DFT results

At the RPBE level, O2 on H-covered Ru(0001) (θ_H = 1 ML, fcc hollows) (adsorbed without dissociation, 0.99/nm²) (remark: at best metastable, as a reacted form is lower in r2SCAN+rVV10; a bond of the surface opens) shows a shortest bond from adsorbate O to surface Ru of 2.05 Å.
According to rev-vdW-DF2, SiMe3(OH) adsorbed on bare RuAl(110) (coverage 1.00 per nm², intact) has a shortest bond from adsorbate O to surface Ru of 2.28 Å.